formula; symmetry; method; result
tetragonal Ba2CaPd3Sb4; #115; r²SCAN+rVV10; "⟨V_Bader⟩(Ba) 27.1 Å^3; ⟨V_Bader⟩(Ca) 14.2 Å^3; ⟨V_Bader⟩(Pd) 24.2 Å^3; ⟨V_Bader⟩(Sb) 30.7 Å^3"
tetragonal BeCdSn2P4; #82; r²SCAN; "⟨V_Bader⟩(Be) 2.5 Å^3; ⟨V_Bader⟩(Cd) 20.9 Å^3; ⟨V_Bader⟩(Sn) 22.0 Å^3; ⟨V_Bader⟩(P) 28.2 Å^3"